DFT results

| formula | symmetry | method | result |
|---|---|---|---|
| Y2Zr8O19 | P-4m2 | r2SCAN | electron band mass 0.84 m_e |
| Cs2KFeCl6 | Fm-3m, no. 225 | HSE06 | computed minimum direct energy gap 3.34 eV |